Computed values

Na2Y2ZrSe6 in C2/m, no. 12 / r2SCAN+rVV10 / volume: 26 Å³/atom
Pd12Pt6Sn in R-3, no. 148 / r2SCAN meta-GGA / volume: 15 Å³/atom